Simulation summary

rutile SnO2 (P42/mnm), Mn on Sn's site, charge +1, spin 2, about C2v symmetry, nucleus: Mn with 6 O at 1.85 to 2.05 Å, part of the defect and with the most spin | DFT-HSE06 (remark: not checked against measurements) | ⁵⁵Mn quadrupole coupling constant C_Q 15.2 MHz | η_Q 0.82